Calculations on a surface Ru atom (bonded to 9 Ru, and to W of the adsorbate; 0.2 Å above the adsorbate-free surface's top heavy atom) beside the adsorbed product of the step WF5* → WF4* + F* (earlier: WF6 dissociates at its bond to F) on clean (0001) surface of ruthenium (coverage 0.99 per nm²) with RPBE ΔSCF on r2SCAN+rVV10 geometries (remark: its lab check passed, but had no case like this; the product may have lower forms) yield a Ru 3d5/2 BE (vs. EF, one-point calibration to experiment) of 279.98 eV and an EB(Ru 3d5/2) − EB(substrate Ru 3d5/2) of -0.02 eV.